First-principles data

With ωB97M-V//r2SCAN+rVV10, we obtain for the reaction O-Ru(C5H5)* + H2O → O-Ru(OH)* + CpH (co-reactant's ligand exchange; following O-H* + RuCp2 → O-Ru(C5H5)* + CpH; the grafted Ru is bonded to one O and one OH of the surface) on alpha-cristobalite SiO2 (101) surface, single silanol coverage 4.9 /nm² (1.63 nm² cell) (remark: r2SCAN+rVV10 missed its lab check on barriers; a lower path may exist; a spin crossing wasn't calculated) an activation barrier from the adsorbed state of 1.87 eV, an apparent activation energy (TS relative to the separated reactants) of 0.93 eV, a reverse barrier relative to an intermediate state of 0.56 eV and an overall kinetic barrier for reaction and desorption (largest cumulative climb between any state and a later one) of 3.31 eV.

Calculations on the etch step (*Si)2GeF2 + HF(g) → (*Si)GeF3 + *SiH (HF breaking the Ge-Si back bond; once the site has reacted with 1 F2) on Si0.5Ge0.5(100)-(2×1) with one F per dimer atom (at a site where one Ge atom starts bonded to F at 1.72, F at 1.77, Si at 2.39, Si at 2.40 Å, 1.22 nm² cell) with ωB97M-V//r2SCAN+rVV10 with a CCSD(T) cluster correction (remark: r2SCAN+rVV10 missed its lab check on barriers; one random arrangement of the alloy) yield an intrinsic activation energy (relative to the adsorbed reactant) of 2.33 eV, an energy of the transition state relative to the isolated reactants of 1.82 eV and an activation energy of the reverse reaction of 2.06 eV.

Calculations on the reaction Hf(MeCp)2Me(OMe) → C14H19HfO* + H* (by C-H scission; Hf(MeCp)2Me(OMe) = methoxo(methyl)bis(methylcyclopentadienyl)hafnium) on bare Cu(111) surface (1.48 nm² cell) with rev-vdW-DF2//r2SCAN+rVV10 (remark: r2SCAN+rVV10 missed its lab check on barriers) yield an Ea from the adsorbed state of 1.34 eV and an apparent barrier (transition state vs. separated reactants) of 0.46 eV.

With r2SCAN+rVV10, we obtain for the reaction F* + SiMe3(NMe2) → NMe2* + SiMe3F (SiMe3(NMe2) = (dimethylamino)trimethylsilane) on HfO2 (amorphous, 6.7 surface F per nm²) (1.19 nm² cell) (remark: this method missed its lab check on barriers; one patch of a glass that a learned potential made; the slab has a lower form) an Ea from the adsorbed state of 1.61 eV and an apparent barrier (transition state vs. separated reactants) of 0.05 eV.

With rev-vdW-DF2//r2SCAN+rVV10, we obtain for the ligand transfer F* + AlH(CH3)2 → H* + AlF(CH3)2, which hands H to a top Zn atom (originally bonded to 4 F and 1 O) on fluorinated wz-ZnO(10-10), 11.9 F nm⁻² (1.34 nm² cell) (remark: r2SCAN+rVV10 missed its lab check on barriers; a lower path may exist; the surface is metastable, as it has a lower form) an intrinsic activation energy (relative to the adsorbed reactant) of 0.41 eV, an energy of the transition state relative to the isolated reactants of -1.39 eV, a reverse barrier height referenced to the adsorbed products of 1.05 eV and an overall barrier height with desorption, max(Ej − Ei) for state j after state i of 1.57 eV.

With HSE06-D3(BJ)//r2SCAN+rVV10, we obtain for the reaction RuEt(CO)2* + H2 → RuH(CO)2* + C2H6 (with further changes of bonds) on Si(100)-(2×1), with one H on each dimer atom, carrying the product of Si-H* + RuCpEt(CO)2 → Si-RuEt(CO)2* + CpH (1.18 nm² cell) (remark: not checked against measurements; a lower path may exist; includes a rearrangement of the surface) an Ea from the adsorbed state of 0.70 eV.

Calculations on the reaction Br* + H* → HBr (ligand's removal by adsorbed hydrogen; following HBr → Br* + H*) on bare Ru(0001) surface (1.01 nm² cell) with r2SCAN+rVV10 (remark: not checked against measurements) yield an activation energy barrier (Ea) of 2.43 eV, a reverse barrier relative to an intermediate state of 0.17 eV and an overall kinetic barrier for reaction and desorption (largest cumulative climb between any state and a later one) of 3.00 eV.

With ωB97M-V//r2SCAN+rVV10, we obtain for the reaction SiH4(g) + Cl* → H* + SiH3Cl(g) (exchange with a surface group; the two bonds swap partners) at a surface Sn atom next to Ge on Cl-covered Ge(001)-2×1 (2.56 nm² cell) (remark: not checked against measurements) an activation barrier from the adsorbed state of 1.47 eV, an apparent activation energy (TS relative to the separated reactants) of 1.23 eV, an Eb,rev referenced to the adsorbed products of 1.61 eV and an overall kinetic barrier for reaction and desorption (largest cumulative climb between any state and a later one) of 1.47 eV.

Calculations on the reaction C6H4N3* + H* → benzotriazole at a full inhibitor layer of benzotriazole (bound by benzotriazole + OH* → C6H4N3* + H2O; 3.6 per nm²) on amorphous Al2O3 surface with an OH density of 7.2 nm⁻² (1.11 nm² cell) with ωB97M-V//r2SCAN+rVV10 (remark: r2SCAN+rVV10 missed its lab check on layers' densities and losses; one patch of a glass that a learned potential made; other bonds change too; the slab has a lower form) yield a kinetic barrier of 0.16 eV, a max ΔE‡ from a minimum on the path of 0.21 eV, a reaction energy excluding product desorption of -0.21 eV, a reaction energy to the separated products of 1.57 eV and an E_des of the gaseous product of 1.78 eV.

With RPBE//r2SCAN+rVV10, we obtain for the reaction SiH4(g) → SiH3* + H* (dissociative adsorption; SiH3 goes to the Ge atom and H to the Si atom) at the two atoms of one dimer (bare Si and bare Ge) on clean Si0.75Ge0.25(001)-(2×1) surface, pseudomorphically strained to Si (−1.0% strain) (2.36 nm² cell) (remark: r2SCAN+rVV10 missed its lab check on barriers; one random arrangement of the alloy) an activation barrier from the adsorbed state of 0.32 eV, an apparent activation energy (TS relative to the separated reactants) of 0.50 eV, an activation energy of the reverse reaction of 1.73 eV and a maximum uphill energy along the reaction pathway, from any state to any later one of 0.50 eV.

Calculations on the reaction (O)2Zr(C5H5)(NMe2)* + H2O → (O)2Zr(C5H5)(OH)* + HNMe2 (co-reactant's ligand exchange; following O-H* + ZrCp(NMe2)3 → O-Zr(C5H5)(NMe2)2* + HNMe2 and then O-H* + O-Zr(C5H5)(NMe2)2* → (O)2Zr(C5H5)(NMe2)* + HNMe2; the grafted Zr is bonded to three O of the surface) on hydroxylated monoclinic ZrO2(-111) surface with a bridging OH density of 4.5 nm⁻² (1.33 nm² cell) with HSE06-D3(BJ)//r2SCAN+rVV10 (remark: r2SCAN+rVV10 missed its lab check on barriers) yield an activation barrier from the adsorbed state of 0.83 eV, an apparent activation energy (TS relative to the separated reactants) of -0.32 eV, an Eb,rev referenced to the adsorbed products of 1.40 eV and an overall kinetic barrier for reaction and desorption (largest cumulative climb between any state and a later one) of 1.37 eV.

Calculations on the reaction C2H2(g) → C2H2* (addition to dangling bonds; one C atom bonds to each site) at the two atoms of one dimer (bare Ge and bare Ge) on clean (001) surface of germanium with 2×1 periodicity (2.56 nm² cell) with r2SCAN+rVV10 (remark: this method missed its lab check on barriers) yield an activation barrier from the adsorbed state of 0.20 eV, an apparent activation energy (TS relative to the separated reactants) of -0.33 eV and an activation energy of the reverse reaction of 1.70 eV.

With r2SCAN+rVV10, we obtain for the reaction O-H* + MoF6 → O-MoF5* + HF on TiN(111) terminated by a full O overlayer where the next N plane would sit, with one H per three O (0.93 nm² cell) (remark: this method missed its lab check on barriers; includes a rearrangement of the surface) an Ea from the adsorbed state of 1.15 eV.

Calculations on the reaction C4H9S* → C4H8 + S* + H* at a full inhibitor layer of butanethiol (bound by BuSH + OH* → C4H9S* + H2O; 2.7 per nm²) on amorphous TiO2 surface with an OH density of 4.1 nm⁻² (1.46 nm² cell) with HSE06-D3(BJ)//r2SCAN+rVV10 (remark: r2SCAN+rVV10 missed its lab check on layers' densities and losses; one patch of a glass that a learned potential made) yield a kinetic barrier of 2.38 eV.

Calculations on the reaction MoOCl4* + H2 → MoHOCl3* + HCl on MoCl5 → MoCl4* + Cl* product state on amorphous Ta2O5 with 4.7 OH/nm² (relaxed, with one surface O detached and bound to Mo) (1.27 nm² cell) with ωB97M-V//r2SCAN+rVV10 (remark: not checked against measurements; one patch of a glass that a learned potential made; the precursor's own reaction is doubtful; the reference surface relaxed to a lower form; the slab has a lower form) yield an Ea from the adsorbed state of 1.30 eV, an apparent barrier (transition state vs. separated reactants) of 1.18 eV, a reaction energy from the separated reactants to the adsorbed products of 0.76 eV, an energy of the separated products relative to the separated reactants of 1.03 eV and an E_des of the gaseous product of 0.27 eV.

With r2SCAN+rVV10, we obtain for the reaction N-H* + SiMe2(NMe2)2 → N-SiMe(NMe2)2* + CH4 (first ligand exchange) on β-Si3N4(0001) with 6.0 NH2 and 6.0 NH per nm² (1.50 nm² cell) (remark: this method missed its lab check on barriers) an activation barrier from the adsorbed state of 2.66 eV, an apparent activation energy (TS relative to the separated reactants) of 2.06 eV, an Eb,rev referenced to the adsorbed products of 3.39 eV and an overall kinetic barrier for reaction and desorption (largest cumulative climb between any state and a later one) of 2.66 eV.